Computed values

| formula | space group | system | theory | remark | result |
|---|---|---|---|---|---|
| a-InGaZnO₄ obtained at a quenching rate of 3 K ps⁻¹ | - | O atom (bonded to 2 Ga and 1 Zn at 1.80 to 2.00 Å), melt-quench model no. 1, without defects | HSE06 on r2SCAN geometries | such values missed their lab check; a learned potential made the glass | quadrupole coupling C_Q of ¹⁷O 4.94 MHz |
| bare copper(111) | - | reaction HfCp(NMe2)3 → C11H22HfN3* + H* (by C-H scission; HfCp(NMe2)3 = (cyclopentadienyl)tris(dimethylamido)hafnium) at a full inhibitor layer of hexafluoroacetylacetone (enol) (bound by Hhfac → C5HO2F6* + ½ H2; 2.7 per nm²), less one molecule per cell,, lateral cell area: 1.48 nm² | r2SCAN+rVV10 | not checked against measurements; an unconfirmed saddle; the inhibitors move aside, over an unknown barrier | transition-state energy (relative to the separated reactants) -0.64 eV; activation barrier (from the adsorbed state) 0.60 eV; shift of the transition-state energy by the inhibitor (inhibited less uninhibited surface, each at its best site) 0.00 eV |
| capacitor at V = 0 (film: wurtzite Al₀.₆₇Sc₀.₃₃N (0001), both electrodes: TiN (111) with Ti termination) | - | ferroelectric: 16 cation layers, single domain, ordering: zigzag minority-cation chains, electrodes: rock-salt TiN strained to the ferroelectric, interfaces: abrupt | RPBE on r2SCAN+rVV10 geometries | not checked against measurements; the electrode is strained by up to 5.6% | out-of-plane electric field in the film (negative if it opposes the polarization) 2.7 MV/cm |
| amorphous 1:1:4 indium-gallium-zinc oxide | - | O atom (bonded to 1 In and 3 Zn; 3.38 Å from the defect) at interstitial H (charge -1; as a hydroxyl; nearest metals Zn at 2.2 Å, Zn at 2.4 Å, Zn at 2.4 Å, Ga at 2.6 Å and In at 2.9 Å) | HSE06 on r2SCAN geometries | such values missed their lab check; a learned potential made the glass; it may ionize in a larger cell; metals trap two of the electrons, and in HSE06 such forms are almost never as stable as charge +1; the sign means little, as η is near 1 | quadrupole coupling C_Q of ¹⁷O -3.09 MHz |
| clean RuAl(110) | - | surface Ru atom (bonded to 6 Al and 4 Ru, and to Cl of the adsorbate; 0.1 Å above the adsorbate-free surface's top heavy atom; one of 2 alike) beside intact adsorbed SiCl4, at a coverage of 1.00/nm² | r2SCAN+rVV10 | at best metastable, as a reacted form is lower | shortest bond length Ru-Al 2.57 Å; longest bond length Ru-Al 2.62 Å; shortest bond length Ru-Ru 2.97 Å; longest bond length Ru-Ru 3.04 Å; bond length Ru-Cl (to the adsorbate) 2.61 Å |
| bare W(110) | - | reaction [C2H3N3]* + Mo(CO)6 → [C2H3N3]Mo(CO)5* + CO at a full inhibitor layer of 1,2,4-triazole (bound by triazole → C2H3N3*; 2.7 per nm²), 1.48 nm² cell, gas at 10 Pa | transition-state theory on r2SCAN+rVV10 | not checked against measurements; with estimated vibrations | Arrhenius activation energy of desorption of the gaseous product (250 °C) 1.85 eV; log10 of the prefactor of desorption of the gaseous product in s⁻¹ (250 °C) 18.0; log10 of the rate constant of desorption of the gaseous product in s⁻¹ (250 °C) 0.2; log10 of the reaction probability per collision (250 °C) -1.8 |
| hydroxylated monoclinic ZrO2(-111), with 4.5 bridging OH per nm² | - | MoCl5 adsorbed on a full inhibitor layer of acetylacetone (enol) (bound by Hacac + OH* → C5H7O2* + H2O; 3.0 per nm²), 1.33 nm² cell, gas at 10 Pa | transition-state theory on r2SCAN+rVV10 | not checked against measurements; the adsorbed precursor is ionized, so this holds only at about one per cell; with estimated vibrations | log10 of the equilibrium fractional coverage by the intact molecule, ignoring reactions (400 °C) -8.2 |
| gaseous CoO(OH)2 | - | name: dihydroxooxocobalt | ωB97M-V//ωB97X-D3(BJ) | the doublet is spin-contaminated, so the true gap may differ much | electronic energy of the doublet relative to the quartet 0.44 eV |
| product adduct of the vapor-phase abstraction step ZrF₄ + SiH₃ → ZrF₃ + SiH₃F | - | S = 1/2 | PBE0-D3(BJ)//ωB97X-D3(BJ) | not checked against measurements | enthalpy at 298 K relative to the separated reactants 2.6 kJ/mol |
| aqueous cleavage of the Si-O bond of Si(OH)-O at a corner of the cage Si4O6, whose other corners bear H (a cluster model of SiO2) by water | - | in neat water with 3 additional explicit waters, associative route | ωB97M-V/C-PCM//B3LYP-D4 | this method missed its lab check | Gibbs energy barrier at 25 °C (largest rise from the reactants or any minimum reached first) 72.0 kJ/mol; log10 of the Eyring rate per bond in s⁻¹ (25 °C, in pure water) 0.2 |
| an isolated pair of neutral Kr and Ag atoms | - | lowest electronic state found, relative to the separate atoms | scalar-relativistic LDA | not checked against measurements | interaction energy (0.7 Å apart) 830.9 eV; interaction energy (0.8 Å apart) 510.3 eV; interaction energy (0.9 Å apart) 311.5 eV; interaction energy (1 Å apart) 192.0 eV; interaction energy (1.1 Å apart) 120.8 eV; interaction energy (1.2 Å apart) 77.62 eV |
| wurtzite AlN | P63mc | Si on N's site, charge 0, spin 1/2, about C1 symmetry, nucleus: Al with 3 N at 1.88 to 1.89 Å and 1 Si at 2.25 Å, 2.25 Å from the atom with the most spin | HSE06 | the isotropic part lacks core polarization | isotropic ²⁷Al hyperfine coupling a -14.7 MHz; axial ²⁷Al hyperfine coupling b (A∥ = a + 2b) 0.45 MHz |
| Pca2₁ HfO₂ with 12.5% Sc on cation sites and 6.25% F on anion sites | - | cell and ions relaxed to zero stress, single Hf₂₈Sc₄O₆₀F₄ SQS cell | HSE06 | not checked against measurements | Hill bulk modulus 207 GPa; Hill shear modulus 111 GPa |
| anatase TiO2 | I41/amd | Zn on Ti's site, in its lowest form at each charge | HSE06 | not checked against measurements | lowest principal value of the elastic dipole (positive if it expands the crystal) (charge -2, Fermi level at the valence band top) 3.9 eV; middle principal value of the elastic dipole (positive if it expands the crystal) (charge -2, Fermi level at the valence band top) 10.1 eV; highest principal value of the elastic dipole (positive if it expands the crystal) (charge -2, Fermi level at the valence band top) 10.1 eV |
| Pca2₁ Hf₀.₅Zr₀.₅O₂ with 6.25% Sc on cation sites, compensated by vacancies on 1.56% of O sites | - | on a (001) polar-phase template at +1% epitaxial strain, in its own energetically favored orientation, one Hf₁₅Zr₁₅Sc₂O₆₃ quasirandom configuration | PBEsol | not checked against measurements | energy relative to the polar Pca21 film -5.2 meV per formula unit |
| C15 TaBe₂ | - | r2SCAN-relaxed structure | r2SCAN + SOC + Boltzmann transport with a constant mean free path | not checked against measurements | transverse orbital magnetoresistance Δρ/ρ (averaged over three axes, with field times mean free path at 100 T nm) 0.82 %; transverse orbital magnetoresistance Δρ/ρ (averaged over three axes, with field times mean free path at 1000 T nm) 37 %; longitudinal orbital magnetoresistance Δρ/ρ (averaged over three axes, with field times mean free path at 100 T nm) 0.41 %; longitudinal orbital magnetoresistance Δρ/ρ (averaged over three axes, with field times mean free path at 1000 T nm) 13 % |
| Ta₂AlC | P6₃/mmc | point defect Cu(C) | RPBE on r2SCAN geometries | not checked against measurements | solution energy (against bulk Cu and diamond) 4.98 eV |
| N occupying the oxygen site in amorphous 1:4:1 In-Ga-Zn oxide | - | at an O site with original Ga–O bond lengths of 1.80, 1.81 and 2.03 Å | HSE06 | a learned potential made the glass; not checked against measurements, and a related check on crystals missed; a single hole may be bound too weakly; one site in one model | transition level below conduction band (0/-1) 0.58 eV; transition level above valence band (0/-1) 2.24 eV |
| rutile GeO2 | P42/mnm | W on Ge's site, in its lowest form at each charge | HSE06 | the supercell may bias an open shell's anisotropy; not checked against measurements | transition level above the valence band top at a hydrostatic volume change of -1.5% (+1/0) 3.412 eV; transition level above the valence band top at a hydrostatic volume change of +1.5% (+1/0) 3.350 eV; transition level above the valence band top at -2% biaxial strain in the (001) plane (+1/0) 3.467 eV; transition level above the valence band top at +2% biaxial strain in the (001) plane (+1/0) 3.346 eV; transition level above the valence band top at -1% strain under uniaxial stress along [100] (+1/0) 3.393 eV; transition level above the valence band top at +1% strain under uniaxial stress along [100] (+1/0) 3.376 eV |
| gaseous Sr(allyl)2 | - | name: bis(allyl)strontium | binary-encounter-Bethe (BEB) theory on Hartree-Fock orbitals with an ωB97M-V threshold | not checked against measurements | total electron-impact ionization cross section at 8 eV 0.609 Å²; total electron-impact ionization cross section at 10 eV 1.97 Å²; total electron-impact ionization cross section at 12 eV 3.19 Å²; total electron-impact ionization cross section at 15 eV 5.46 Å²; total electron-impact ionization cross section at 20 eV 9.53 Å²; total electron-impact ionization cross section at 30 eV 15.1 Å² |
| S at the bcc Mo Σ11 (113)[11̄0] symmetric tilt boundary | - | most favorable segregation site, 1 solute per 0.99 nm² | r2SCAN | - | shortest S-Mo distance from the solute 2.35 Å; Bader charge of the S solute -1.29 e; Voronoi volume of the S solute 12.3 Å³ |
| aq. reaction producing H₂SO₄ + GeH₂(SiH₃)(OSiH₃) from S(O)₂(OH)(OOH) + GeH₂(SiH₃)₂ | - | 1 molar in pure water, molecules treated as undissociated, explicit solvent omitted | ωB97M-V/SMD//B3LYP-D4 | checked against only a few measurements | Gibbs energy of reaction at 25 °C -440.6 kJ/mol; electronic energy of reaction -444.6 kJ/mol |
| the gas-phase ligand exchange MoO2Br2 + SiCl4 → MoO2BrCl + SiBrCl3 | - | - | r2SCAN-D4//ωB97X-D3(BJ) | not checked against measurements | activation enthalpy at 298 K (from separated reactants, singlet path) 129.2 kJ/mol |
| sapphire (aluminium oxide) | - | point defect Zn(Al), charge 0, spin 1/2, about C1 symmetry, nucleus: O with 3 Al at 1.83 to 1.94 Å and 1 Zn at 2.12 Å, 2.6 Å from the atom with the most spin | PBEsol on HSE06 geometries | not a gapped ground state in this method | isotropic ¹⁷O hyperfine coupling a -2.87 MHz; axial ¹⁷O hyperfine coupling b (A∥ = a + 2b) -9.44 MHz; quadrupole coupling eQVzz/h of ¹⁷O 1.54 MHz; net spin on the atom (in its Voronoi cell) 0.061 electrons |